The (11-20) facet of B4PAsSb2 [R3m, rhombohedral] (8.7 Å film) was studied in PBEsol, where its ionization potential equals 4.94 eV.
A 2D sheet of In3GaSe3S [Pm, monoclinic] (2 layers) was studied in r2SCAN+D3(BJ) (remark: doubtful), where its ionization potential equals 5.79 eV.
The (001) facet of Na3Ca2BiO6 [Fddd, orthorhombic] (14.9 Å film) was studied in LAK, where its ionization potential equals 4.46 eV.
A 2D sheet of TaGaOCl4 [C2, monoclinic] (2 layers) was studied in r2SCAN+rVV10, where its ionization potential equals 7.14 eV.
Within PBEsol, the (0001) surface of HoH3O3 [P63/m] (3.5 Å film) is found to have an ionization potential of 3.70 eV.
The (11-20) facet of Sr2ScBiO6 [R-3, rhombohedral] (8.7 Å film) was studied in PBEsol, where its ionization potential equals 5.96 eV.
A (100)-cut slab of YInGaN3 (about 11 Å thick (on the ordered crystal's own axes), with Sb for the outermost N) was studied in HISS, where its ionization potential equals 4.67 eV.
Within WC, a (100)-cut slab of SrAl2Te4 (about 12 Å thick (on the ordered crystal's own axes)) is found to have an ionization potential of 5.37 eV.
Within HSE06+D3(BJ), a 2D sheet of Zr2SSeTe2 [Pm, monoclinic] (1 layer) is found to have an ionization potential of 5.12 eV.
The (110) facet of CaBiO2I [Cmcm, orthorhombic] (5.2 Å film) was studied in HSE06, where its ionization potential equals 5.84 eV.
Within PBEsol, the (001) facet of GeTe2 (germanium ditelluride) [C2/c, monoclinic] (17.2 Å film) is found to have an ionization potential of 5.04 eV.
The (110) facet of chalcopyrite BeGeAs2 (11.4 Å film) was studied in LDA, where its ionization potential equals 5.08 eV.
Within TASK, the (100) facet of CdHg2STe2 [Cmc21, orthorhombic] (13.3 Å film) is found to have an ionization potential of 5.54 eV.
Within r2SCAN+D3(BJ)-ATM, the (100) facet of RbKSc2As2O [I4mm, tetragonal] (8.7 Å film) is found to have an ionization potential of 1.94 eV.
Within r2SCAN, a (100)-cut slab of BiAlO3 (about 8 Å thick (on the ordered crystal's own axes), with Y for the outermost Bi) is found to have an ionization potential of 6.16 eV.
Within TM, the (110) facet of monoclinic hafnium oxide (10.8 Å film) is found to have an ionization potential of 5.90 eV.
A (101) film of CaCl2 (about 14 Å thick, with Br for the outermost Cl) was studied in optB88-vdW, where its ionization potential equals 6.86 eV.
Within PBEsol, the (100) surface of arsenopyrite-type RhP2 [P21/c] (10.6 Å film) is found to have an ionization potential of 5.34 eV.
A 2D sheet of InGa5Te4S2 [Cm, monoclinic] (2 layers) was studied in r2SCAN+D4 (remark: doubtful), where its ionization potential equals 5.47 eV.
Within HSE06, the (010) facet of Rb2NaMnO4 [P21/m, monoclinic] (8.9 Å film) is found to have an ionization potential of 5.32 eV.
Within PBEsol, the (010) surface of GaAl2P3 [Cmc21] (10.0 Å film) is found to have an ionization potential of 5.56 eV.
The (110) surface of KIn2ClBr2 [I4/mmm] (12.9 Å film) was studied in optB86b-vdW, where its ionization potential equals 4.86 eV.
Within r2SCAN+D3(BJ)-ATM, a 2D sheet of Hf3Ti2Se10 [C2/m, monoclinic] (1 layer) is found to have an ionization potential of 5.59 eV.
Within v2-sregTM, a 2D sheet of TiS2 (titanium disulfide) [R3m, rhombohedral] (5 layers) (remark: doubtful: the smearing may have much effect on the result) is found to have an ionization potential of 6.25 eV.
Within r2SCAN, Pb substituting for In in a sheet of InGaTe2 (1 in 9) (remark: doubtful) is found to have an ionization potential of 4.64 eV.
Within rev-vdW-DF2, the (010) facet of Bi2S2Se [Immm, orthorhombic] (13.8 Å film) is found to have an ionization potential of 5.47 eV.
Within r2SCAN, the (11-20) surface of RbMgSbBr6 [P312] (14.1 Å film) is found to have an ionization potential of 6.93 eV.
Within PBEsol, the (110) facet of SrSnS2 [Pmn21, orthorhombic] (11.7 Å film) is found to have an ionization potential of 3.20 eV.
The (11-20) facet of Li2HCl [R-3m, rhombohedral] (5.0 Å film) was studied in r2SCAN+D3(BJ), where its ionization potential equals 5.33 eV.
Within HSE06, the (010) facet of SrTaF7 [P21/m, monoclinic] (7.2 Å film) is found to have an ionization potential of 10.97 eV.
The (010) facet of AgInSeTe [Cc, monoclinic] (4.4 Å film) was studied in r2SCAN, where its ionization potential equals 5.94 eV.
Within HSE03, the (11-20) facet of InGa3N2As2 [P3m1, trigonal] (9.1 Å film) is found to have an ionization potential of 4.74 eV.